DFT results

B2 CoGa (space group Pm-3m, #221) was studied in DFT (PBE) (remark: without LO-TO splitting), where its highest optical phonon frequency at Γ equals 230 1/cm.
Within DFT-LDA, HNaS (space group P21/m, #11) (+3.6% [001]/[010] shear strain) (remark: without LO-TO splitting) is found to have a highest optical phonon frequency at Γ of 2374 1/cm.
BiCl2CuS (space group Cmcm, #63) (-1% axial strain in the [010] direction) was studied in MACE-MPA-0 (machine-learned potential) (remark: without LO-TO splitting), where its highest optical phonon frequency at Γ equals 328 1/cm.
Within DFT (PBEsol), strontium magnesium telluride (SrMgTe2) (space group P4/mmm, #123) (remark: without LO-TO splitting) is found to have a highest optical phonon frequency at Γ of 168 1/cm.